First-principles data

crystal  symmetry  case  functional  cell volume per atom [Å³ per atom]
IrNi$_3$Si$_4$  Pm  -1.5% biaxial strain in the (010) plane  r²SCAN  12.5